Simulation summary

Q: What does ωB97M-V//ωB97X-D3(BJ) give for the gas-phase dissociative ionization e⁻ + MoOCl(OtBu) → MoO(OtBu)⁺ + Cl + 2 e⁻ (remark: not checked against measurements)?
A: The 0 K thermochemical threshold energy is 11.77 eV.

Task: estimate the PBE0-D3(BJ)//ωB97X-D3(BJ) result for the gas-phase ion-pair formation e⁻ + Zr(NMe2)2(OH) → Zr(NMe2)(OH)⁺ + NMe2⁻ + e⁻ (remark: not checked against measurements).
Answer: 0 K thermochemical threshold energy 9.09 eV

Task: estimate the PBE0-D3(BJ)//ωB97X-D3(BJ) result for the gas-phase dissociative electron attachment e⁻ + RuCp(allyl)(CO) → RuCp(CO)⁻ + allyl (remark: not checked against measurements).
Answer: 0 K thermochemical threshold energy 2.33 eV

Task: estimate the CCSD(T)//ωB97X-D3(BJ) result for the gas-phase dissociative ionization e⁻ + Zr(SH)2 → Zr(SH) + SH⁺ + 2 e⁻ (remark: not checked against measurements; a ground state's spin is unsure).
Answer: 0 K thermochemical threshold energy 14.54 eV

Task: estimate the CCSD(T)//ωB97X-D3(BJ) result for the NBr₂⁺ + Cl + 2e⁻ channel in electron ionization of gaseous NClBr₂ (remark: not checked against measurements).
Answer: 0 K thermochemical threshold energy 11.10 eV

Q: What does ωB97M-V//ωB97X-D3(BJ) give for the gas-phase dissociative electron attachment e⁻ + YCl2(OMe) → YCl(OMe)⁻ + Cl (remark: not checked against measurements)?
A: The 0 K thermochemical threshold energy is 4.24 eV.

Q: What does CCSD(T)//ωB97X-D3(BJ) give for the process e⁻ + GaH₃(OH₂) → GaH₃⁻ + H₂O (DEA, gas phase) (remark: not checked against measurements)?
A: The 0 K thermochemical threshold energy is 0.16 eV.

Task: estimate the ωB97M-V//ωB97X-D3(BJ) result for the gas-phase electron-impact dissociative ionization CoH(CO)₃ + e⁻ → H⁺ + Co(CO)₃ + 2e⁻ (remark: not checked against measurements; unsure, as CCSD(T) disagrees; the double hybrid and the other functionals disagree).
Answer: 0 K thermochemical threshold energy 15.67 eV

Q: What does PBE0-D3(BJ)//ωB97X-D3(BJ) give for the gas-phase DEA channel BF₃(thf) + e⁻ → BF₃⁻ + THF (thf: tetrahydrofuran) (remark: not checked against measurements)?
A: The 0 K thermochemical threshold energy is 1.11 eV.

Q: What does ωB97M-V//ωB97X-D3(BJ) give for the gas-phase dissociative ionization e⁻ + GeMeF2 → GeMeF⁺ + F + 2 e⁻ (remark: not checked against measurements)?
A: The 0 K thermochemical threshold energy is 12.82 eV.

Q: What does ωB97M-V//ωB97X-D3(BJ) give for the gas-phase dissociative electron attachment e⁻ + GaMe(OH) → GaMe + OH⁻ (remark: not checked against measurements)?
A: The 0 K thermochemical threshold energy is 1.13 eV.

Task: estimate the PBE0-D3(BJ)//ωB97X-D3(BJ) result for the CHBrI⁺ + Cl + 2e⁻ channel in electron ionization of gaseous CHClBrI.
Answer: 0 K thermochemical threshold energy 11.05 eV

Task: estimate the CCSD(T)//ωB97X-D3(BJ) result for the gas-phase electron-impact dissociative ionization IrI(CO)₃ + e⁻ → I⁺ + Ir(CO)₃ + 2e⁻ (remark: not checked against measurements; includes a large, rough spin-orbit shift).
Answer: 0 K thermochemical threshold energy 13.27 eV

Task: estimate the B2GP-PLYP-D3(BJ)//ωB97X-D3(BJ) result for the gas-phase dissociative electron attachment e⁻ + Hf(OMe)3 → Hf(OMe)2⁻ + OCH3 (remark: not checked against measurements).
Answer: 0 K thermochemical threshold energy 4.78 eV

Q: What does r2SCAN-D4//ωB97X-D3(BJ) give for the gas-phase dissociative ionization e⁻ + hmds → (CH3)2SiNSi(CH3)3 + CH3⁺ + 2 e⁻ (parent molecule: bis(trimethylsilyl)aminyl radical) (remark: not checked against measurements)?
A: The 0 K thermochemical threshold energy is 11.73 eV.

Q: What does r2SCAN-D4//ωB97X-D3(BJ) give for dissociative electron attachment to gas-phase SiS₂ yielding SiS⁻ + S (remark: not checked against measurements)?
A: The 0 K thermochemical threshold energy is 3.02 eV.

Q: What does B2GP-PLYP-D3(BJ)//ωB97X-D3(BJ) give for O⁻ production by DEA to gas-phase OsOCl₂ with OsCl₂ as the neutral fragment (remark: not checked against measurements)?
A: The 0 K thermochemical threshold energy is 4.63 eV.

Q: What does PBE0-D3(BJ)//ωB97X-D3(BJ) give for the reaction Ge(SiCl₃)Cl₃(g) + e⁻ → GeCl₃⁻(g) + SiCl₃⁺(g) + e⁻ (remark: not checked against measurements)?
A: The 0 K thermochemical threshold energy is 7.04 eV.

Task: estimate the B2GP-PLYP-D3(BJ)//ωB97X-D3(BJ) result for the gas-phase dissociative electron attachment e⁻ + MoCl3(NEtMe) → MoCl3⁻ + NEtMe (remark: not checked against measurements).
Answer: 0 K thermochemical threshold energy 0.73 eV

Task: estimate the B2GP-PLYP-D3(BJ)//ωB97X-D3(BJ) result for the gas-phase dissociative electron attachment e⁻ + APTES → CH3CH2OSi(CH2CH2CH2)(OCH2CH3)2 + NH2⁻ (parent molecule: (3-aminopropyl)triethoxysilane) (remark: not checked against measurements).
Answer: 0 K thermochemical threshold energy 2.90 eV

Task: estimate the ωB97M-V//ωB97X-D3(BJ) result for the gas-phase dissociative electron attachment e⁻ + InH3(NCMe) → InH2(NCMe)⁻ (as loosely held pieces) + H (NCMe: acetonitrile) (remark: not checked against measurements).
Answer: 0 K thermochemical threshold energy 1.73 eV

Q: What does r2SCAN-D4//ωB97X-D3(BJ) give for the gas-phase dissociative ionization e⁻ + disilazane → SiH3NH + SiH3⁺ + 2 e⁻ (remark: not checked against measurements)?
A: The 0 K thermochemical threshold energy is 12.63 eV.

Task: estimate the ωB97M-V//ωB97X-D3(BJ) result for the O⁻ + Bi channel in DEA to gaseous BiO (remark: not checked against measurements).
Answer: 0 K thermochemical threshold energy 2.05 eV

Q: What does r2SCAN-D4//ωB97X-D3(BJ) give for the gas-phase dissociative ionization e⁻ + SiH(NMe2)2 → Si(NMe2)2 + H⁺ + 2 e⁻ (remark: not checked against measurements)?
A: The 0 K thermochemical threshold energy is 15.65 eV.

Task: estimate the CCSD(T)//ωB97X-D3(BJ) result for the gas-phase dissociative electron attachment e⁻ + SiH2(OEt)2 → SiH2(OEt)⁻ + OEt (remark: not checked against measurements; a structure keeps a stray imaginary mode).
Answer: 0 K thermochemical threshold energy 3.78 eV

Q: What does PBE0-D3(BJ)//ωB97X-D3(BJ) give for the gas-phase dissociative ionization e⁻ + IrCp(CO)(N2) → Ir(CO)(N2) + Cp⁺ + 2 e⁻ (remark: not checked against measurements)?
A: The 0 K thermochemical threshold energy is 11.73 eV.

Task: estimate the ωB97M-V//ωB97X-D3(BJ) result for the gas-phase dissociative electron attachment e⁻ + AlMe2(NEtMe) → AlMe2⁻ + NEtMe (remark: not checked against measurements).
Answer: 0 K thermochemical threshold energy 3.19 eV

Task: estimate the ωB97M-V//ωB97X-D3(BJ) result for the gas-phase dissociative ionization e⁻ + GaMe2(hfac) → GaMe2 + hfac⁺ (rearranged) + 2 e⁻ (hfac: hexafluoroacetylacetonato) (remark: not checked against measurements).
Answer: 0 K thermochemical threshold energy 14.87 eV

Task: estimate the r2SCAN-D4//ωB97X-D3(BJ) result for the gas-phase ion-pair formation e⁻ + Mo(Me-amd) → Mo⁺ + Me-amd⁻ + e⁻ (Me-amd: N,N'-dimethylacetamidinato) (remark: not checked against measurements).
Answer: 0 K thermochemical threshold energy 8.39 eV

Task: estimate the PBE0-D3(BJ)//ωB97X-D3(BJ) result for the gas-phase ion-pair formation e⁻ + AcOnBu → CH3CH2CH2CHOC(O)CH3⁺ + H⁻ + e⁻ (parent molecule: butyl acetate) (remark: not checked against measurements).
Answer: 0 K thermochemical threshold energy 9.94 eV

Task: estimate the CCSD(T)//ωB97X-D3(BJ) result for the MoF₄(OH)⁺ + F + 2e⁻ channel in electron ionization of gaseous MoF₅(OH) (remark: not checked against measurements; some of this molecule's thresholds have a large triples correction; a structure keeps a stray imaginary mode).
Answer: 0 K thermochemical threshold energy 13.05 eV

Q: What does ωB97M-V//ωB97X-D3(BJ) give for the gas-phase dissociative electron attachment e⁻ + Te(OH)(OMe) → Te(OMe) + OH⁻ (remark: not checked against measurements)?
A: The 0 K thermochemical threshold energy is 1.12 eV.